First-principles data

Calculations on GeHf2Zr in Cmcm with r²SCAN yield an unscreened Drude plasma frequency ħω_p of 3.38 eV, a minimum Drude plasma frequency over polarization directions of 2.12 eV, a first (lowest) plasmon energy of 17.92 eV, a localised surface plasmon Q factor (−ε1/ε2) for 633 nm light of 0.02, a solar absorptance αs (opaque) of 46 % and a daylight transmittance of a 10 nm film of 25 %.
With r2SCAN+rVV10, we obtain for KTmGeCl6 in P312 a conduction-band effective mass parallel to the ab plane of 1.5 m_0 and an electron effective mass along the c axis of 1.3 m_0.